Calculated properties

[transition-state theory on HSE06-D3(BJ)//r2SCAN+rVV10] amorphous SiO2 with 4.1 OH per nm², reaction O-H* + Ru(PhEt)(Et-chd) → O-Ru(PhEt)(Et-chd·H)* (Ru(PhEt)(Et-chd) = (1-ethyl-1,4-cyclohexadiene)(ethylbenzene)ruthenium) at a full inhibitor layer of (dimethylamino)trimethylsilane (bound by SiMe3(NMe2) + H* → SiC3H9* + C2H7N; 2.8 per nm²), 1.45 nm² cell, gas at 10 Pa (remark: not checked against measurements; a higher saddle may lie on the way; a spectator ligand has slipped on or left its metal; an unconfirmed saddle; crowded by its periodic images; one patch of a glass that a learned potential made; the product can fall back, so it assumes a further step that takes 1 s; the slab has a lower form; with estimated vibrations): log10 of net reaction events per site per second at 150 °C, disregarding competing reactions = -44.9, log10 of net reaction events per site per second at 250 °C, disregarding competing reactions = -39.5, log10 of net reaction events per site per second at 350 °C, disregarding competing reactions = -35.8